At the hybrid DFT (HSE06) level, TiMnCoGe (F-43m) shows a theoretical band gap of 1.2 eV.
At the mBEEF level, substitutional tantalum on the arsenic site in cubic AsCu₃S₄ (P4̄3m) (on 1 of 4 sublattice sites) (remark: doubtful: the average over energy may be far from the value at the Fermi level itself, and can even change the other way) shows a density of states within about 0.4 eV of the Fermi level of 0.345 states/eV per atom.